amorphous InGaZnO4 (cooled at 270 K/ps), Ga atom (bonded to 4 O; 3.78 Å from the defect) at an O vacancy holding one H (charge +1; as H on metal; the missing O was bonded to 2 In and 1 Ga; nearest metals Ga at 1.9 Å, In at 2.1 Å, In at 2.5 Å, Ga at 3.5 Å and In at 3.5 Å) by DFT (r2SCAN) (remark: such values missed their lab check; a learned potential made the glass) → quadrupole coupling C_Q of ⁷¹Ga 23.6 MHz, field-gradient asymmetry η 0.56